Calculated properties

According to WC, CdBeZnHgTe4 [No. 82] has an enthalpy of mixing ΔH_mix from the I-4 end members CdZn2HgTe4 and CdBe2HgTe4 of 1.888 meV per atom and a m_h* (harmonic average over directions) of 0.178 m_e.